Simulation summary

| Crystal | Space group | System | Method | Remark | Result |
|---|---|---|---|---|---|
| TiAl2 | I4/mmm | neutral Ti vacancy, 27-atom cell | r2SCAN meta-GGA | - | average outward breathing displacement of the defect's nearest neighbours -0.012 Å; displacement d_max of the most displaced host atom 0.018 Å |
| SrAuP | - | (100)-oriented slab, thickness ≈ 8 Å, indices referred to the ordered cell, Ag substituted for the outermost Au | HSE06 hybrid DFT | - | calculated energy gap 0.00 eV |
| Y2Sc3AlN6 | Pm | neutral Al-on-Y antisite (site 2 of 2), 24-atom cell, μ_i = μ_i(pure element) | mBEEF | doubtful: it includes the strain energy of another functional's geometry | E_f 1.53 eV |
| PtNi3Al4 | I4/mmm | (100) surface plane, film thickness 10.3 Å | HSE06 hybrid DFT | - | N(E) within ~0.2 eV of E_F 0.389 states/eV per atom |
| BaMo6Te8 | R-3 | - | r2SCAN meta-GGA | - | a 10.30 Å; cell length c 13.18 Å |
| BaIrRhCu | R3m | In atom occupying an Ir lattice site, sublattice concentration 1/8 | DFT (PBEsol) | - | N(E) within ~0.4 eV of E_F 0.822 states/eV per atom; electron spin polarization in an energy window around E_F -3.02 %; maximum site-projected spin moment 0.167 μB |
| ordered AlAs0.6Sb0.4 | Imm2 | (010) surface plane, film thickness 10.4 Å | HISS | - | conduction band minimum below the vacuum level 4.40 eV |
| Ca3Ag2Al9 | C2/m | neutral Ca interstitial, 28-atom cell | HSE06 hybrid DFT | - | N(E) within ~0.4 eV of E_F 0.286 states/eV per atom |
| Ni3ZnC | Pm-3m | Cu substituting for Zn, 1 in 8 | PET-OMAD-S (machine-learned potential) | - | energy of substitution 0.84 eV |
| ordered Zr0.4Ti0.6C | R-3m | neutral C vacancy (site 3 of 3), 40-atom host supercell | HSE03 | - | N(E) within ~0.4 eV of E_F 0.157 states/eV per atom |
| Ag2ZnF5 | Cmcm | - | MS-B86bl | - | N(E) within ~0.4 eV of E_F 0.452 states/eV per atom |
| RbLiMoO4 | Cc | Na atom occupying a Li lattice site, sublattice concentration 1/4 | HSE06 hybrid DFT | - | a 9.947 Å; cell parameter along the b axis 5.775 Å; cell length c 10.19 Å; mean dopant–neighbour distance over the 4 closest atoms 2.210 Å; ΔV/V (per-atom volumes) 3.130 % |
| Ca3Pd2Au | P4/mmm | (110) surface plane, film thickness 7.4 Å | DFT (PBEsol) | - | workfunction 3.20 eV |
| Sr4Ag | Fmmm | - | r2SCAN meta-GGA | - | cell volume per atom 44.7 Å³/atom |
| Mg2PdO4 | Imma | Ca substituting for Mg (6-fold site), 1 in 16 | r2SCAN meta-GGA | doubtful | energy of substitution 0.30 eV |
| Pd2NiAu | R-3m | (10-10) surface plane, film thickness 5.6 Å | DFT (PBEsol) | - | N(E) within ~0.2 eV of E_F 1.374 states/eV per atom; electron spin polarization in an energy window around E_F -64.28 %; maximum site-projected spin moment 0.976 μB |